- CrB-type YSi in Cmcm: HSEsol N(E) within ~0.4 eV of EF 0.420 states/eV per atom